First-principles data

Formula & Case & Functional & Remark & Activation energy relative to the separately adsorbed reactants [eV] \\
\hline
surface step BH$_3$* + F* → BH$_2$* + HF* on the (0001) face of ruthenium & - & RPBE//rev-vdW-DF2 & - & 1.05 \\
surface step CH$_2$CHCHCHO* + O* → CH$_2$CHCHCO* + OH* on the (111) face of rhodium & - & rev-vdW-DF2 & this method missed its lab check & 1.31 \\
surface step IrCl(CO)$_3$* + Al* → Ir(CO)$_3$* + AlCl* on the (111) face of iridium & - & rev-vdW-DF2 & this method missed its lab check & 0.11 \\
SiH$_4$* + Br* → SiH$_3$* + HBr* on Mo(110) predosed to 6.2 Br per nm² & in-plane cell area 1.12 nm² & r²SCAN+rVV10//rev-vdW-DF2 & the same calculation in rev-vdW-DF2 missed its lab check on clean surfaces' barriers; an adsorbed state may be short-lived; it may split as it lands; the barrier may be too high, as the path starts above the reactants' lowest state; only an estimate, as no saddle converged; further bonds break past the saddle & 2.32 \\
the reaction Me-amd* + HCOOH* → HMe-amd* + HCOO* on Cu(111) & HMe-amd: N,N'-dimethylacetamidine, Me-amd: N,N'-dimethylacetamidinate & r²SCAN+rVV10//rev-vdW-DF2 & the same calculation in rev-vdW-DF2 missed its lab check; the top lies below the separated reactants or products & -0.02 \\
surface step NH$_3$* + O* → NH$_2$* + OH* on the (111) face of nickel & - & rev-vdW-DF2 & this method missed its lab check; a lower minimum lies just before the saddle & 1.02 \\
surface reaction TiCpCl3(ads) + Al(CH$_3$)$_2$(ads) → TiCpCl2(ads) + Al(CH$_3$)$_2$Cl(ads) on Al-terminated γ-TiAl(110) & - & r²SCAN+rVV10//rev-vdW-DF2 & the same calculation in rev-vdW-DF2 missed its lab check; the energy of spin polarization is rev-vdW-DF2's; only an estimate, as no saddle converged; the slab's lower magnetic state isn't used; the top lies below the separated reactants or products & -0.07 \\